Calculated properties

## amorphous InGaZnO$_4$ cooled from the melt at 270 K/ps, O atom (bonded to 1 In, 1 Ga and 1 Zn; to 2 In, 1 Ga and 1 Zn without the defect; 3.29 Å from the defect) at an O vacancy holding two H (charge 0; as two H on metals; the missing O was bonded to 2 In and 2 Zn; nearest metals Zn at 1.8 Å, Zn at 2.0 Å, In at 2.2 Å, Ga at 3.4 Å and Ga at 3.5 Å)
DFT (r2SCAN) results
remark: not checked against measurements; a learned potential made the glass; includes a lasting rearrangement of the glass; with the core hole its sign may differ
initial-state O 1s core-level binding energy shift relative to the O average in the defect-free film: -0.38 eV
initial-state oxygen 1s core-electron binding energy minus that of the same atom without the defect: -0.28 eV